crystal & case & method & remark & result \\
\hline
one Ni atom on free-standing monolayer 1T-SnS2 with two S vacancies, one in each face and as close as they can be & where it lands & r2SCAN+rVV10 & this method missed its lab check & distance from the sheet's mid-plane 0.68 Å \\
diamond cubic Si & complex of the hydrogen interstitial and the carbon interstitial, charge +1, Cs symmetry, local vibrational mode: the highest of 7, mainly a stretch of C-H & DFT-r2SCAN & - & harmonic wavenumber 2956 cm-1; harmonic wavenumber (64-site cell, one k-point) 2983 cm-1; harmonic wavenumber (D in place of the defect's H) 2167 cm-1; harmonic wavenumber (¹³C in place of ¹²C at the defect's C) 2947 cm-1 \\
amorphous InGaZnO4 of low density (5.24 g/cm³) & O atom (bonded to 2 Ga and 1 Zn; 3.12 Å from the defect) at an O vacancy holding two H (charge +2; as one H on metal and a hydroxyl; the missing O was bonded to 2 In and 1 Ga; nearest metals Ga at 1.8 Å, In at 2.3 Å, In at 2.4 Å, Ga at 3.2 Å and In at 3.4 Å) & LAK on r2SCAN geometries & such values missed their lab check; a learned potential made the glass & quadrupole coupling C_Q of ¹⁷O -4.51 MHz \\
SiClF* on Si-terminated TiSi$_2$(021) (C49 phase, cell with a < c < b) & - & RPBE//rev-vdW-DF2 & the same calculation in rev-vdW-DF2 missed its lab check & formation energy (against HF(g), SiH4(g), HCl(g) and H2(g)) -2.02 eV \\
initially bare RuAl(110), after adsorbing 23.9 O per nm² & 1.00 nm² cell & r2SCAN+rVV10 & a rebuilt layer, which a real surface needn't reach; r2SCAN+rVV10's magnetism here may be an artefact; this method missed its lab check on level shifts & work function 4.54 eV; change in work function from the unmodified surface -0.29 eV \\
O vacancy in amorphous ZrO$_2$ stack with TiN(001) electrodes and 5.2 extra O per nm² & 2.0 Å from the electrode's outer plane at interface 2, at a site bonded to 1 Ti + 2 Zr, 8.6×10¹³ per cm² & LAK & one site in one model; the defect moves or rebonds away from this site; includes another atom's leaving its site; includes a wider rearrangement of the stack; not checked against measurements & formation energy at the electrode's Fermi level (against O2 molecules) 1.75 eV; scavenging energy to move this site's O into the electrode (negative if favourable) (on an inner site of the electrode's N, which is pushed towards the interface or into it) 1.79 eV; scavenging energy to move this site's O into the electrode (negative if favourable) (in a vacancy of N that the electrode already has) -2.86 eV; energy to move this site's O to the nearer interface (negative if favourable) 0.01 eV \\
amorphous Al2O3 with 7.2 OH per nm², carrying the product of O-H* + RuO4 → O-RuO3(OH)* & reaction RuO3(OH)* + H2 → (RuO3(OH)·H2)* (with its H-H bond parted), 1.11 nm² cell & r2SCAN+rVV10 & not checked against measurements; one patch of a glass that a learned potential made; the slab has a lower form & activation barrier (from the adsorbed state) 0.15 eV; transition-state energy (relative to the separated reactants) 0.04 eV; reaction energy (from the separated reactants to the adsorbed products) -3.64 eV \\
clean Co(0001) & ordered monolayer of the phosphonic acid C4H11O3P (R-PO(OH)2 → RPO3* + H2, R = butyl), 4.76 molecules per nm², 1 per cell & rev-vdW-DF2 & this kind of calculation missed its lab check; such changes were mostly too negative & change in work function on coating -1.85 eV \\